Simulation summary

r²SCAN predicts that a Ga atom (bonded to 4 O; 2.92 Å from the defect) at interstitial H (charge -1; as H on metal; nearest metals Ga at 1.6 Å, In at 2.7 Å, Ga at 2.7 Å, Ga at 2.9 Å and Zn at 2.9 Å) in low-density a-InGaZnO4 (ρ = 5.24 g/cm³) (remark: not checked against measurements; a learned potential made the glass; usually not the lowest form at this charge; without the cell's charged background, about 0.2 eV higher per unit of positive charge; with the core hole its sign may differ) has an initial-state Ga 1s core-level binding energy shift relative to the Ga average in the defect-free film of -0.15 eV and an initial-state Ga 1s core-level binding energy shift relative to the same atom in the defect-free structure of -0.30 eV.
RPBE + transition-state theory with r2SCAN vibrations gives yttrium–silicon divacancy in yttrium monosilicide (YSi) [No. 63] (remark: the same calculation in r2SCAN missed its lab check on diffusion in compounds; a lower path may exist) a log10 of the defect diffusion coefficient along the c axis in cm²/s at 300 °C of -13.8.
rev-vdW-DF2 predicts that Ni/Si-terminated NiSi(111) with adsorbed SiH2F (remark: this method missed its lab check) has a ΔE_f (vs. HF(g), SiH4(g), H2(g)) of -1.96 eV.
HSE predicts that H interstitial in amorphous In-Ga-O (In:Ga = 3:1) (structure 3, 180 atoms per cell) (remark: a learned potential made the glass; the activation energy is too high, to judge by measurements) has a long-range migration barrier from the lowest-energy site, charge state +1 of 1.27 eV.
LDA predicts that wz-AlN:Mg,Ti with 8.33% Mg and 8.33% Ti as percentages of all cation sites (zero pressure, one Al40Mg4Ti4N48 SQS) (remark: not checked against measurements) has a unit-cell parameter a of 3.131 Å and a c of 4.941 Å.
PBEsol + SOC + Landauer transport gives the asymmetric 48.2° grain boundary (5 -7 1)/(-1 -1 1) (Σ15) in CsCl-type IrAl (remark: the same calculation in r2SCAN missed its lab check on pure metals' clean boundaries; may not be converged) a RA product of 8.47 fΩ m², an electron reflection coefficient R (mean), (5 -7 1) side incidence of 72.4 %, an electron reflection coefficient R (mean), (-1 -1 1) side incidence of 71.6 % and a G/A (Landauer) of 0.08503 ×10¹⁵ S/m².
r2SCAN with HSE06 band edges predicts that interstitial phosphorus (P_i) in monoclinic zirconia (growth conditions chosen to minimise the dopant's formation energy, P chemical potential 0 eV referenced to the element) (remark: a lower state may be missing; not checked against measurements) has a formation energy with the Fermi level at midgap of 2.44 eV.
r²SCAN gives interstitial magnesium (Mg_i) in hafnium oxide (HfO2) [No. 29] a minimum Mg–O interatomic distance in charge state +2 of 1.89 Å, a minimum Mg–O interatomic distance in charge state +1 of 1.91 Å and a minimum Mg–O interatomic distance in charge state 0 of 1.91 Å.
CCSD(T) with measured sublimation enthalpies and rev-vdW-DF2's formation energy of the solid predicts that the reaction Rh(C2H4)2Cp(g) + 3/2 Al(CH3)2Cl(g) → RhAl(s) + 1/2 AlCl3(g) + CpH(g) + 2 C2H4(g) + 3/2 C2H2(g) + 5/2 H2(g) has a Δ_rH(298 K) of 2.50 eV.
HSE gives H interstitial in amorphous In-Ga-O (In:Ga = 1:5) (structure 7, 180 atoms per cell) (remark: a learned potential made the glass; the activation energy is too high, to judge by measurements) a long-range migration barrier from the lowest-energy site, charge state +1 of 1.38 eV.
r2SCAN+rVV10 predicts that isolated Cr atom on substrate-free 1H-WSe2 single layer with a same-side Se vacancy pair on nearest-neighbour sites of the upper face (relaxed adsorption geometry, approach from above) has a q_Bader(Cr) of 0.66 e, a Hirshfeld spin population of Cr, N↑ − N↓ of 3.96 Bohr magnetons, a total magnetic moment of 4 Bohr magnetons and a nearest-neighbor Cr–W distance of 2.63 Å.
GGA-PBEsol gives Hf-doped Sr3Ti2O7 (Ruddlesden-Popper phase, 1 Ti replaced per 2 formula units) (unstressed C2 phase) (remark: not checked against measurements; its symmetry isn't settled) a softest optical mode frequency at Γ (24 atoms per cell, LO-TO splitting not included) of 17 cm-1 and a highest zone-centre optical phonon frequency in the 24-atom cell without LO-TO splitting of 832 cm-1.
PBE0-D3(BJ) predicts that the gas-phase reaction SnH3Me → SnH3 + Me has a bond dissociation enthalpy, ΔH_298 of 280.9 kJ mol⁻¹ and an entropy of reaction at 298 K and 1 bar of 151 J/(mol K).
LDA gives wz-GaN:Zn,Mo with 25% Zn and 8.33% Mo as percentages of all cation sites (zero pressure, one Ga32Zn12Mo4N48 SQS) (remark: the same calculation in HSE06 missed its lab check) a calculated band gap (counting any defect levels) of 0.01 eV.
r2SCAN-D4/SMD//B3LYP-D4 predicts that the aqueous cleavage of the Si-O bond of Si(OH)2-O in the ring Si(OH)2O(Si(OH)2O) (a cluster model of strained SiO2) by H3PO4 (associative pathway, 3 additional explicit waters, etchant concentration 1 mol/L) (remark: this method missed its lab check; the change with temperature is unreliable) has a log10 k (Eyring, per bond, k in s⁻¹, 80 °C, 1 M etchant) of 9.3 and a log10 k (Eyring, per bond, k in s⁻¹, 160 °C, 1 M etchant) of 8.2.
r²SCAN predicts that a Ga atom (bonded to 5 O; 3.91 Å from the defect) at an O vacancy holding one H (charge +1; as H on metal; the missing O was bonded to 3 Ga; nearest metals Ga at 1.8 Å, Ga at 2.0 Å, Ga at 2.3 Å, Zn at 3.2 Å and Ga at 3.3 Å) in amorphous ternary oxide containing gallium and zinc in a mole ratio of 2 to 1 (remark: such values missed their lab check; a learned potential made the glass) has a ⁷¹Ga C_Q of -17.9 MHz and an electric field gradient asymmetry parameter of 0.53.